DFT results

| compound | space group | case | functional | result |
|---|---|---|---|---|
| CuTlO | No. 19 | - | r²SCAN+U | bulk modulus B_0 16 GPa |
| HfPtO₄ | No. 10 | - | r²SCAN | mass density 10.40 g/cm³; formation energy ΔE_cp relative to the most competing phases 36 meV/atom; atomization energy per atom 6.08 eV per atom |
| AgPb2Cu2V3O12 | I41/a | - | r²SCAN+U | bulk modulus B_0 98 GPa |
| AlKTe₂ | No. 140 | - | HSE | calculated minimum direct energy gap 2.55 eV |
| BiCs₂Sb | No. 14 | temperature: 300 | Boltzmann equation in r²SCAN+rVV10 | mean phonon thermal conductivity κ_ph at 300 K calculated using r2SCAN with van der Waals corrections 0.39 W/mK; lattice contribution to the thermal conductivity along the least conducting axis at 300 K, calculated by solving the BTE with the r²SCAN functional 0.31 W/mK; lattice thermal conductivity anisotropy ratio κ_max/κ_min at 300 K (BTE, r2SCAN) 1.59; average phonon broadening relative to mode frequency at 300 K from the BTE with the r2SCAN functional 4.10 %; ratio of coherence conductivity κ_c to total lattice thermal conductivity κ_L at 300 K (BTE with the r2SCAN functional) 18.00 % |
| W₃TaMg₃Cs₃O₁₆ | No. 161 | - | r²SCAN+U | mass density 5.09 g/cm³; formation energy ΔE_cp relative to the most competing phases 71 meV/atom |
| ScRbO₂ | No. 194 | - | r²SCAN | bulk modulus B_0 106 GPa |
| ThZnN₂ | No. 194 | - | HSE | calculated minimum direct energy gap 2.73 eV; mass density 7.43 g/cm³; formation energy ΔE_cp relative to the most competing phases -5 meV/atom |